BaSrSb2O6 in R3, (11-23) surface
functional: DFT (r2SCAN)
γ_surf: 0.3 J/m²